Calculated properties

According to r2SCAN shifted to the HSE06 gap, Cs<sub>2</sub>HfF<sub>6</sub> in P-3m1, no. 164 has an onset of direct absorption at 1 per μm of 9.75 eV, a computed onset above band gap of 0.17 eV, an onset of direct absorption at 10 per μm of 9.95 eV, a direct absorption at 589 nm of 0.00 per μm and an efficiency of an ideal solar cell 0.5 μm thick by direct absorption of 0.0 %.

According to r2SCAN+rVV10 shifted to the HSE06 gap, C10H20I2Si2 in P-1 has an onset of direct absorption at 1 per μm of 3.42 eV, a computed onset above band gap of 0.01 eV, an onset of direct absorption at 10 per μm of 3.43 eV, a direct absorption at 589 nm of 0.00 per μm and an efficiency of an ideal solar cell 0.5 μm thick by direct absorption of 1.6 %.

At the r2SCAN+rVV10 shifted to the HSE06 gap level, C<sub>12</sub>H<sub>20</sub> in P-1, no. 2 shows an onset of direct absorption at 1 per μm of 5.04 eV, a computed onset above band gap of 0.01 eV, an onset of direct absorption at 10 per μm of 5.46 eV, a direct absorption at 589 nm of 0.00 per μm and an efficiency of an ideal solar cell 0.5 μm thick by direct absorption of 0.0 %.

At the r2SCAN shifted to the HSE06 gap level, CaMo<sub>2</sub>O<sub>7</sub> in P2<sub>1</sub>, no. 4 shows an onset of direct absorption at 1 per μm of 5.12 eV, a computed onset above band gap of 0.02 eV, an onset of direct absorption at 10 per μm of 5.32 eV, a direct absorption at 589 nm of 0.00 per μm and an efficiency of an ideal solar cell 0.5 μm thick by direct absorption of 0.0 %.

According to r2SCAN+U shifted to the HSE06 gap, monoclinic Na<sub>3</sub>FeF<sub>6</sub> has an onset of direct absorption at 1 per μm of 5.43 eV, a computed onset above band gap of 0.03 eV, an onset of direct absorption at 10 per μm of 6.46 eV, a direct absorption at 589 nm of 0.00 per μm and an efficiency of an ideal solar cell 0.5 μm thick by direct absorption of 0.0 %.

At the r2SCAN+rVV10 shifted to the HSE06 gap level, Zn<sub>2</sub>(TeO<sub>3</sub>)Br<sub>2</sub> in Pccn, no. 56 shows an onset of direct absorption at 1 per μm of 4.60 eV, a computed onset above band gap of 0.05 eV, an onset of direct absorption at 10 per μm of 4.67 eV, a direct absorption at 589 nm of 0.00 per μm and an efficiency of an ideal solar cell 0.5 μm thick by direct absorption of 0.0 %.

According to r2SCAN+rVV10 shifted to the HSE06 gap, UO2(O2)·4H2O in C2/c has an onset of direct absorption at 1 per μm of 4.23 eV, a computed onset above band gap of 0.00 eV, an onset of direct absorption at 10 per μm of 4.23 eV, a direct absorption at 589 nm of 0.00 per μm and an efficiency of an ideal solar cell 0.5 μm thick by direct absorption of 0.0 %.

At the r2SCAN+rVV10 shifted to the HSE06 gap level, C<sub>32</sub>H<sub>26</sub>F<sub>10</sub>N<sub>2</sub>O<sub>4</sub> in P-1, no. 2 shows an onset of direct absorption at 1 per μm of 4.07 eV, a computed onset above band gap of 0.01 eV, an onset of direct absorption at 10 per μm of 5.54 eV, a direct absorption at 589 nm of 0.00 per μm and an efficiency of an ideal solar cell 0.5 μm thick by direct absorption of 0.0 %.

According to r2SCAN+rVV10 shifted to the HSE06 gap, C4H6O6Zn in P21/c has an onset of direct absorption at 1 per μm of 4.13 eV, a computed onset above band gap of 0.00 eV, an onset of direct absorption at 10 per μm of 4.13 eV, a direct absorption at 589 nm of 0.00 per μm and an efficiency of an ideal solar cell 0.5 μm thick by direct absorption of 0.0 %.

At the r2SCAN shifted to the HSE06 gap level, K2LiBe2F7 in P-421m shows an onset of direct absorption at 1 per μm of 9.78 eV, a computed onset above band gap of 0.27 eV, an onset of direct absorption at 10 per μm of 10.36 eV, a direct absorption at 589 nm of 0.00 per μm and an efficiency of an ideal solar cell 0.5 μm thick by direct absorption of 0.0 %.

At the r2SCAN+U shifted to the HSE06 gap level, Rb<sub>3</sub>MnF<sub>5</sub> in I4/mcm, no. 140 shows an onset of direct absorption at 1 per μm of 6.12 eV, a computed onset above band gap of 0.82 eV, an onset of direct absorption at 10 per μm of 8.64 eV, a direct absorption at 589 nm of 0.00 per μm and an efficiency of an ideal solar cell 0.5 μm thick by direct absorption of 0.0 %.

According to r2SCAN+rVV10 shifted to the HSE06 gap, C<sub>7</sub>H<sub>5</sub>N<sub>5</sub> in P2<sub>1</sub>/m, no. 11 has an onset of direct absorption at 1 per μm of 4.48 eV, a computed onset above band gap of 0.15 eV, an onset of direct absorption at 10 per μm of 4.52 eV, a direct absorption at 589 nm of 0.00 per μm and an efficiency of an ideal solar cell 0.5 μm thick by direct absorption of 0.0 %.